First-principles data

At the SevenNet-l3i5 (machine-learned potential) level, La2GaTe in R-3m (remark: doubtful: it relaxed to a cell whose proportions differ from the given one's by over 8%) shows an elastic modulus C44 of 39.10 GPa, a Poisson's ratio (Voigt–Reuss–Hill average) of 0.308, a polycrystalline longitudinal sound velocity of 3.475 km/s, a S-wave velocity of the polycrystalline material of 1.829 km/s and a Debye temperature derived from elastic moduli of 188.9 K.
At the PBE0 level, LaCrCl2F4 in #139 (collinear AFM, moments changing sign from one (001) plane to the next) shows a theoretical energy gap of 5.0 eV.
Experiment gives Fe2O3 (α (hematite), R-3c) at ambient pressure a saturation moment per atom of 0.002 μB (in a saturating field, along perpendicular to [111], weak ferromagnetic moment of canted antiferromagnet). At the r²SCAN level, alpha-Fe2O3 in #167 (at 10 GPa) (remark: doubtful: the run may have ended in a false, metastable or unconverged electronic or spin state) shows a net spin moment of 0.4 μ_B/atom.
At the PBEsol level, the rubidium gallium hafnium oxide RbGaHf2O6 in #123 (at 10 GPa) shows a volume of 14 Å^3/atom.
According to r²SCAN, Sr3Zn6Sn3PbGe2 in #42 has a volume of 24 Å^3/atom.
According to rev-vdW-DF2, H2Ca2O3 in #164 has a G_VRH of 15.32 GPa, an isotropic Young's modulus in the Voigt–Reuss–Hill (VRH) scheme of 41.03 GPa, an elastic modulus C11 of 125.1 GPa, an elastic modulus C12 of 38.87 GPa and an elastic modulus C13 of 7.73 GPa.
At the r²SCAN level, Zr3Cr2C2N3 in #107 shows a volume of 11 Å^3/atom.
At the MACE-MPA-0 (machine-learned potential) level, intermetallic MgHf2Ni4Al in #164 shows a G_VRH of 65.29 GPa, an isotropic Young's modulus in the Voigt–Reuss–Hill (VRH) scheme of 170.4 GPa, an elastic modulus C11 of 223.9 GPa, an elastic modulus C12 of 94.28 GPa, an elastic modulus C13 of 100.9 GPa and an elastic modulus C33 of 279.3 GPa.
According to r2SCAN+D3(BJ), PtNb2S4Se2 in #12 has a volume of 20 Å^3/atom.
According to PBEsol, intermetallic MnCo5Tl6 in #65 (-1% (001) biaxial strain) has a D(E) averaged from about 0.4 eV below to about 0.4 eV above E_F of 0.980 states/eV per atom, a degree of spin polarisation around E_F of -39.01 %, a maximum local spin moment of 3.541 Bohr magnetons, a strain energy E_s of 1.263 meV per atom and an avg. in-plane stress (+ = tension) of -1.264 GPa.
According to PBEsol, BaBiSe2F in #129 (+1% uniaxial strain parallel to [110]) has a strain energy E_s of 0.690 meV per atom and a uniaxial tensile stress (negative in compression) of 0.842 GPa.
At the PBEsol level, the titanium ruthenium silicide TiRuSi in #62 (remark: doubtful: the average over energy may be far from the value at the Fermi level itself, and can even change the other way) shows a D(E) averaged from about 0.4 eV below to about 0.4 eV above E_F of 0.594 states/eV per atom.
According to SCAN, TaSn3SSe7 in #156 (-1% (0001) biaxial strain) has a D(E) averaged from about 0.4 eV below to about 0.4 eV above E_F of 0.196 states/eV per atom.
According to HSE06, HfW4Si3C8 in #156 (+1.5% (0001) biaxial strain) has a theoretical energy gap of 0.0 eV.
According to PBEsol, CaCuO2 in Cmmm (+1% uniaxial strain along [001]) has a volume of 12 Å^3/atom.
At the PBEsol level, AuGa in P21/m shows a D(E) averaged from about 0.2 eV below to about 0.2 eV above E_F of 0.271 states/eV per atom.
According to PET-MAD-S 1.6 (machine-learned potential), intermetallic HfTaZr in #156 has a volume of 21 Å^3/atom.
According to PBEsol, the scandium rhodium gold boride Sc2Rh4Au2B in #139 (remark: without LO-TO splitting) has a highest phonon wavenumber at q = 0 (without LO–TO splitting) of 617 cm-1.
At the PBEsol level, the iron indium tin oxide FeIn2SnO6 in #148 (collinear AFM, moments changing sign from one (10-10) plane to the next) shows a crystal density of 6.712 g/cc and an average nearest-neighbor distance ⟨d_NN⟩ of 2.083 Å.
At the SevenNet-0 (machine-learned potential) level, SrB2PtO6 in #148 shows a lowest zone-center optical phonon frequency (negative if imaginary) of 108.9 cm-1.
According to N12, HgSnSeTe in #156 has a theoretical energy gap of 0.0 eV.
At the OFR2 level, Cd3Se2Te in #156 shows a volume of 30 Å^3/atom.
According to HSE06, Hf6AlGaN in P3m1 has a volume of 19 Å^3/atom.
At the HSE06 level, Li2GeTe3 in #9 shows a m_h* (harmonic average over directions) of 0.721 m₀.